Computed values

PET-OMat-S (machine-learned potential) predicts that Sc$_{3}$Ru$_{2}$Al (No. 123) has a K$_{0}$ of 108 GPa. optB88-vdW predicts that BaCaLa2Ir (P4/mmm) has a K$_{0}$ of 46 GPa. PET-OMAD-S (machine-learned potential) predicts that CaCd$_{2}$La (No. 225) has a K$_{0}$ of 42 GPa. PET-OMAD-S (machine-learned potential) gives Al$_{2}$BAs$_{3}$ (No. 119) a K$_{0}$ of 82 GPa. HSE predicts that Ca$_{3}$Cu$_{2}$Ga (No. 123) has a K$_{0}$ of 35 GPa. GGA-PBEsol gives Ru$_{4}$NiPd$_{3}$P$_{4}$ (No. 215) a K$_{0}$ of 237 GPa. GGA-PBEsol gives CsRbAuI (No. 216) a K$_{0}$ of 14 GPa. Experiment gives AgInSe2 (chalcopyrite, I-42d) a bulk modulus of 42 GPa. GGA-PBEsol predicts that silver indium diselenide (No. 31) has a K$_{0}$ of 51 GPa.